PBEsol predicts that Ge (#227) (under a constant hydrostatic pressure of 4 GPa, in tension along [111], other stresses relaxed, stress and strain counted from the hydrostatic state) has a true axial stress σt under 15% tensile strain of 16.1 GPa, a true axial stress σt under 17.5% tensile strain of 16.8 GPa, a true axial stress σt under 20% tensile strain of 16.9 GPa, a true axial stress σt under 22.5% tensile strain of 16.7 GPa and a true axial stress σt under 25% tensile strain of 16.3 GPa.

r2SCAN predicts that Si (Fd-3m) (under a constant hydrostatic tension of 2 GPa, in tension along [100], other stresses relaxed, stress and strain counted from the hydrostatic state) has a true axial stress σt under 30% tensile strain of 28.6 GPa and a true axial stress σt under 32.5% tensile strain of 27.8 GPa.

RPBE predicts that NiAl (#221) (under a constant hydrostatic pressure of 4 GPa, in tension along [100], other stresses relaxed, stress and strain counted from the hydrostatic state) has a true axial stress σt under 1% tensile strain of 0.97 GPa, a true axial stress σt under 2.5% tensile strain of 2.16 GPa, a true axial stress σt under 5% tensile strain of 3.76 GPa, a true axial stress σt under 7.5% tensile strain of 5.09 GPa, a true axial stress σt under 10% tensile strain of 6.25 GPa and a true axial stress σt under 12.5% tensile strain of 7.27 GPa.

rev-vdW-DF2 predicts that WSe₂ (#194) (2H polytype, in tension along [0001], other stresses relaxed) has a true axial stress σt under 1% tensile strain of 0.44 GPa, a true axial stress σt under 2.5% tensile strain of 0.94 GPa, a true axial stress σt under 5% tensile strain of 1.47 GPa, a true axial stress σt under 7.5% tensile strain of 1.72 GPa, a true axial stress σt under 8.8% tensile strain of 1.79 GPa and a true axial stress σt under 10% tensile strain of 1.80 GPa.

PBEsol predicts that TiN (#225) (under a constant hydrostatic pressure of 8 GPa, in tension along [111], other stresses relaxed, stress and strain counted from the hydrostatic state) (remark: past the first instability in r2SCAN) has a true axial stress σt under 35% tensile strain of 114.2 GPa, a true axial stress σt under 37.5% tensile strain of 117.2 GPa, a true axial stress σt under 40% tensile strain of 119.0 GPa, a true axial stress σt under 42.5% tensile strain of 119.3 GPa, a true axial stress σt under 45% tensile strain of 118.0 GPa and a true axial stress σt under 47.5% tensile strain of 115.1 GPa.

PBEsol gives Cu (#225) (under a constant hydrostatic pressure of 8 GPa, in tension along [100], other stresses relaxed, stress and strain counted from the hydrostatic state) (remark: past the first instability in r2SCAN) a true axial stress σt under 25% tensile strain of 31.4 GPa, a true axial stress σt under 27.5% tensile strain of 33.3 GPa, a true axial stress σt under 30% tensile strain of 34.8 GPa, a true axial stress σt under 32.5% tensile strain of 36.0 GPa, a true axial stress σt under 35% tensile strain of 36.8 GPa and a true axial stress σt under 37.5% tensile strain of 37.3 GPa.

r2SCAN gives Ta (#229) (under a constant hydrostatic pressure of 4 GPa, in tension along [111], other stresses relaxed, stress and strain counted from the hydrostatic state) (remark: the structure may change to another form before the highest stress) a true axial stress σt under 9.4% tensile strain of 12.8 GPa, a true axial stress σt under 10% tensile strain of 12.9 GPa, a true axial stress σt under 12.5% tensile strain of 15.1 GPa, a true axial stress σt under 15% tensile strain of 18.0 GPa, a true axial stress σt under 17.5% tensile strain of 20.7 GPa and a true axial stress σt under 20% tensile strain of 23.4 GPa.

PBEsol gives an ordered alloy with Cd on 1 of 8 Ga sites in GaAs (F-43m) (neutral Ga7CdAs8 cell of symmetry F-43m, in tension along [111], other stresses relaxed) a true axial stress σt under 15% tensile strain of 11.6 GPa, a true axial stress σt under 16.2% tensile strain of 11.6 GPa, a true axial stress σt under 16.6% tensile strain of 11.6 GPa, a true axial stress σt under 16.9% tensile strain of 11.5 GPa, a true axial stress σt under 17.2% tensile strain of 11.4 GPa and a true axial stress σt under 17.5% tensile strain of 11.1 GPa.